Calculated properties

r2SCAN+U with the gap of HSE06, with independent particles gives cubic Ba2NiUO6 (Fm-3m) a thin-film extinction coefficient (k) at λ = 248 nm of 0.40 and a film n at 248 nm of 2.80. r2SCAN+rVV10 predicts that body-centered cubic V has a rigidity modulus of 31 GPa and a modulus of elasticity of 89 GPa. When it is measured, the shear modulus is 46.4 GPa and the Young's modulus is 130 GPa (293 K). harmonic phonons in HSE06 (as a correction to r2SCAN's) gives monoclinic Al2Ge2O7 (C2/c) a mean phonon wavenumber at the HSE06 level of 465 1/cm, a ZPE (HSE06) of 86.5 meV per atom, a phonon ω_min over cell-doubling q (HSE06, < 0 if imaginary) of 70 1/cm, a maximum phonon frequency (HSE06) of 1045 1/cm, an rms vibrational amplitude of oxygen along a single axis at 0 K with the HSE06 hybrid functional of 0.0559 Å and an O mean force constant ⟨F⟩ from HSE06 of 324 N/m. r2SCAN meta-GGA gives the (103) surface of CaTh4As5 (Immm) a vacuum work function of 3.11 eV. HSE06 hybrid DFT predicts that Cu3Mg2SbO6 (R-3c) has an enthalpy of formation of -1.61 eV/atom. r2SCAN meta-GGA predicts that the (312) face of tetragonal PaRhAl5 (P4/mmm) has a vacuum work function of 3.76 eV. r2SCAN, harmonic predicts that orthorhombic Ba3Zn4 (Cmcm) has a highest optical phonon frequency at the Gamma point calculated with r2SCAN without LO/TO splitting of 178 1/cm, a r²SCAN minimum phonon frequency (negative if imaginary, otherwise set to 0) of -29 1/cm, a lowest zone-centre optical mode frequency calculated with r2SCAN (negative if imaginary) of -12 1/cm, a r²SCAN maximum phonon frequency ω_max of 179 1/cm and an ω_min at cell-doubling q-points (r2SCAN, negative if imaginary) of -19 1/cm. r2SCAN meta-GGA gives the (311) surface of PdCu7 (Fm-3m) a surface energy γ of 1.81 J m⁻².